First-principles data

Calculations on K$_2$RbBi (space group Fm$\bar{3}$m) with PBE0 (remark: doubtful: it includes the strain energy of another functional's geometry) yield a mixing enthalpy with respect to Fm$\bar{3}$m Rb$_3$Bi and Fm$\bar{3}$m K$_3$Bi of -20.37 meV per atom.